DFT results

When Si impurity in the Σ17 (410)/[001] symmetrical tilt grain boundary of fcc Cu (one solute atom per 0.79 nm²) is calculated with r2SCAN (remark: not checked against measurements), the segregation energy to the free surface, referenced to a substitutional solute in bulk Cu, most favourable site on either fracture surface (negative favours segregation) is -0.46 eV.